cobalt (P63/mmc, #194), uniaxial strain ⊥ (11-20), zero transverse strain; r²SCAN (remark: not checked against measurements; the functionals may not fail in the same way; this functional wrongly puts hcp cobalt above fcc, which may make its peak early; in PBEsol an instability sets in before the peak; the crystal gives way abruptly); ideal strength with lateral strains fixed at zero (first peak in true stress): 10.6 GPa; engineering tensile strain at peak stress: 4.5 %